Calculated properties

Ti4AlN3 MAX phase, substitutional calcium on the titanium site (3-fold site), with 12.5% calcium / DFT-r2SCAN / cell length a 3.013 angstrom / unit-cell edge length c 24.13 angstrom / average distance from the dopant site to its 3 nearest neighbors 2.323 angstrom / atomic volume change ΔΩ/Ω0 5.350 %
Mg2C in Fm-3m, Ge substituting for Mg, 1 in 32 / DFT-r2SCAN / cell length a 5.414 angstrom / average distance from the dopant site to its 4 nearest neighbors 2.186 angstrom / atomic volume change ΔΩ/Ω0 -0.443 %
K2MgC2O6 in R-3m, Na substituting for Mg, 1 in 4 / DFT-r2SCAN / cell length a 5.212 angstrom / unit-cell edge length c 17.28 angstrom / average distance from the dopant site to its 6 nearest neighbors 2.314 angstrom / atomic volume change ΔΩ/Ω0 2.853 %
FePbO3 in R-3, rhombohedral / r2SCAN+rVV10 / cell length a 4.958 angstrom / unit-cell edge length c 20.16 angstrom / crystallographic density Dx 7.221 g/cm3 / mean nearest-neighbour distance 1.937 angstrom / average interlayer distance d 6.721 angstrom
ordered ScSe0.75S0.25 in Cmmm, orthorhombic, substitutional phosphorus on the selenium site (site 2 of 2), 1 in every 12 substituted / DFT-r2SCAN / cell length a 7.647 angstrom / unit cell dimension b 10.79 angstrom / unit-cell edge length c 3.805 angstrom / average distance from the dopant site to its 6 nearest neighbors 2.566 angstrom / atomic volume change ΔΩ/Ω0 -0.523 %
TiS in I41md, tetragonal, substitutional zirconium on the titanium site, 1 in every 18 substituted / DFT-r2SCAN / cell length a 3.245 angstrom / unit-cell edge length c 11.39 angstrom / average distance from the dopant site to its 6 nearest neighbors 2.545 angstrom / atomic volume change ΔΩ/Ω0 1.316 %
TiNbSi4 in C2/m, W substituting for Nb, 25% W / DFT-r2SCAN / cell length a 13.82 angstrom / unit cell dimension b 3.515 angstrom / unit-cell edge length c 7.150 angstrom / average distance from the dopant site to its 10 nearest neighbors 2.672 angstrom / atomic volume change ΔΩ/Ω0 -0.702 %
BaCu2Al3 in Cmcm / DFT-r2SCAN / cell length a 10.89 angstrom / unit cell dimension b 8.105 angstrom / unit-cell edge length c 5.186 angstrom
HfZr5C5 in P-1, triclinic / DFT-r2SCAN / cell length a 4.697 angstrom / unit cell dimension b 5.749 angstrom / unit-cell edge length c 6.662 angstrom
TiRhAs in F-43m / DFT-HSE06 / cell length a 5.824 angstrom / crystallographic density Dx 7.590 g/cm3 / mean nearest-neighbour distance 2.522 angstrom / average nearest-neighbor distance around As (CN = 4) 2.522 angstrom
AgCu2GaS4 in Pmn21, orthorhombic / DFT-r2SCAN / cell length a 7.609 angstrom / unit cell dimension b 6.407 angstrom / unit-cell edge length c 6.319 angstrom
Cd3HgS3Se in Amm2, orthorhombic, substitutional phosphorus on the selenium site, 1 in every 4 substituted / DFT-r2SCAN / cell length a 4.157 angstrom / unit cell dimension b 8.411 angstrom / unit-cell edge length c 11.97 angstrom / average distance from the dopant site to its 4 nearest neighbors 2.502 angstrom / atomic volume change ΔΩ/Ω0 -0.804 %
La8CuSn2 in P-1, triclinic, substitutional lead on the tin site, 1 in every 6 substituted / DFT-r2SCAN / cell length a 5.291 angstrom / unit cell dimension b 6.985 angstrom / unit-cell edge length c 10.45 angstrom / atomic volume change ΔΩ/Ω0 0.235 %
KGaSe2 in C2/c, monoclinic / DFT-PBEsol / cell length a 8.308 angstrom / unit cell dimension b 10.47 angstrom / unit-cell edge length c 6.279 angstrom / crystallographic density Dx 3.801 g/cm3 / mean nearest-neighbour distance 2.656 angstrom / conventional-cell β 121.4 °
In3GaAs3Sb in P1, triclinic / DFT-r2SCAN / cell length a 4.317 angstrom / unit cell dimension b 7.488 angstrom / unit-cell edge length c 7.515 angstrom
HgTl4S2 in P-1, triclinic, substitutional iodine on the sulfur site, 1 in every 10 substituted / DFT-r2SCAN / cell length a 4.052 angstrom / unit cell dimension b 7.254 angstrom / unit-cell edge length c 8.827 angstrom / average distance from the dopant site to its 6 nearest neighbors 3.348 angstrom / atomic volume change ΔΩ/Ω0 0.306 %